First-principles data

According to WC, AuNa4I2Cl in P2/m, no. 10 (remark: doubtful: it includes the strain energy of another functional's geometry) has a formation energy of -1.12 eV atom⁻¹. According to r2SCAN, Ti3Zn2In in Cmmm has a formation energy of -0.26 eV atom⁻¹. At the PET-OMat-S (machine-learned potential) level, AlNiRuTa in F-43m, no. 216 shows a formation energy of -0.47 eV atom⁻¹. At the PBEsol level, ordered Mg0.5Cd0.5Se in Cm, no. 8 shows a formation energy of -0.89 eV atom⁻¹. At the r2SCAN+SOC level, MgBaS2 in Pmmn, no. 59 shows a formation energy of -2.06 eV atom⁻¹. Measurements on ZnSiO3 (phase not stated) find a formation enthalpy of -1260 kJ/mol (298 K). At the r2SCAN level, ZnSiO3 in C2/m, no. 12 shows a formation energy of -2.29 eV atom⁻¹. According to PBEsol, HfSnK2TeSe3 in Pm, no. 6 has a formation energy of -1.02 eV atom⁻¹. At the BEEF-vdW level, Al2Ga3BAs6 in P3m1, no. 156 shows a formation energy of -0.22 eV atom⁻¹. According to PBEsol, H4CrO2Br2 in C2/m, no. 12 has a formation energy of -0.97 eV atom⁻¹. According to HSE06, Mo5Ti2Ta in I4/mmm, no. 139 (remark: doubtful: it includes the strain energy of another functional's geometry) has a formation energy of -0.06 eV atom⁻¹. At the PET-OMAD-S+D3(BJ) (machine-learned potential) level, Al2S2Se in Imm2 shows a formation energy of -0.99 eV atom⁻¹. At the r2SCAN-L level, CuLiP2 in C2/m, no. 12 shows a formation energy of -0.23 eV atom⁻¹. According to PET-MAD-S 1.6 (machine-learned potential), SrLaPd2 in P4/mmm has a formation energy of -0.74 eV atom⁻¹. At the LDA level, PbAuSc in F-43m, no. 216 shows a formation energy of -0.68 eV atom⁻¹. According to PET-OMat-S (machine-learned potential), GaAgHf in Amm2, no. 38 has a formation energy of -0.26 eV atom⁻¹. At the PET-OMAD-S (machine-learned potential) level, AuInSb2 in Cmmm, no. 65 shows a formation energy of -0.06 eV atom⁻¹. At the r2SCAN level, Sc3HfZr2P6 in C2/m shows a formation energy of -1.62 eV atom⁻¹. According to r2SCAN+SOC, PtRhY in Imma, no. 74 has a formation energy of -1.00 eV atom⁻¹. According to PBEsol, ordered SrPdMnSi0.5Ge1.5 in C2, no. 5 has a formation energy of -0.53 eV atom⁻¹. At the HSE06 level, HgRu3SiGe in I4/mmm, no. 139 shows a formation energy of -0.29 eV atom⁻¹. According to HSE06, Al3Ru4Ge in P4/mmm, no. 123 has a formation energy of -0.75 eV atom⁻¹. At the LDA level, AgAuCaMg in F-43m, no. 216 shows a formation energy of -0.50 eV atom⁻¹. At the SCAN+rVV10 level, KLiAgVTe4 in I-4 shows a formation energy of -0.48 eV atom⁻¹. At the LAK level, Sc4SSeTe4 in Pm (remark: doubtful: it includes the strain energy of another functional's geometry) shows a formation energy of -1.43 eV atom⁻¹.